Simulation summary

Calculations on W3Co3N [Fd-3m] with DFT (r2SCAN) yield a net moment of 0.77 μB/atom.
With r²SCAN+rVV10, we obtain for antifluorite Na₂S [Fm3̄m] a net moment of 0.00 μB/atom.
Calculations on Bi2Te3-type In₂Te₃ with r²SCAN+rVV10 yield a net moment of 0.00 μB/atom.
With DFT (r2SCAN), we obtain for β-CdP₂ [P4₃2₁2] a net moment of 0.00 μB/atom.
Calculations on Ti₄CN [P2₁/c] with DFT (r2SCAN) yield a net moment of 0.00 μB/atom.
With DFT (r2SCAN), we obtain for Ho₃Pd₄Ge₄ [Immm] (remark: 4f moments left out) a net moment of 0.00 μB/atom.
Calculations on MgB₁₂C₂ [Imma] with r²SCANh yield a net moment of 0.00 μB/atom.
Calculations on ordered Mg₀.₇₅Hg₀.₂₅Te [I4̄2m] with DFT (r2SCAN) yield a net moment of 0.00 μB/atom.
With r²SCAN+rVV10, we obtain for Ba₂HOI [Cmme] a net moment of 0.00 μB/atom.
With DFT (r2SCAN), we obtain for Sr₄Ti₃O₁₀ [I4/mmm] a net moment of 0.00 μB/atom.
With DFT (r2SCAN), we obtain for rocksalt TiC a net moment of 0.00 μB/atom.
Calculations on AgMnAs2O7 [P21/c] with r²SCAN+U (remark: the magnetic order is undecided) yield a net moment of 0.00 μB/atom.
Calculations on SrTe₃O₈ [P4₂/m] with DFT (r2SCAN) yield a net moment of 0.00 μB/atom.
With r²SCAN+rVV10, we obtain for NaLi₂Sb [Fm3̄m] a net moment of 0.00 μB/atom.
Calculations on MgHgSn2As4 [I-4] with r²SCAN+rVV10 yield a net moment of 0.00 μB/atom.
With DFT (r2SCAN), we obtain for Cr₄Al [R3̄m] a net moment of 0.00 μB/atom.
With LAK, we obtain for Cs2SiP2 [Ibam] a net moment of 0.00 μB/atom.
With hybrid DFT (HSE06), we obtain for Sr2Sn [Fm-3m] a net moment of 0.00 μB/atom.
Calculations on Sr2(CN2)F2 [P-3m1] with r²SCAN+rVV10 yield a net moment of 0.00 μB/atom.
With r²SCAN+U, we obtain for FeAlTiO₅ [Cmc2₁] a net moment of 0.00 μB/atom.
With DFT (r2SCAN), we obtain for NaSbF₆ [Fm3̄m] a net moment of 0.00 μB/atom.
With HSE06+D3, we obtain for KBNH₅ [P2₁/c] a net moment of 0.00 μB/atom.
With hybrid DFT (HSE06), we obtain for K3FeAs2O6 [P-3m1] (remark: the magnetic order is undecided) a net moment of 0.00 μB/atom.
With DFT (r2SCAN), we obtain for magnesiocoulsonite (MgV₂O₄) (remark: the magnetic order is undecided) a net moment of 0.00 μB/atom.